Computed values

We ran RPBE on Mg substituting for Ni at the (110) twin boundary in MnP-type NiSi (1.47 solute atoms per nm²) (remark: not checked against measurements) and found that its segregation energy from the same sort of site in bulk NiSi (negative if bound) (most stable site) is -0.77 eV.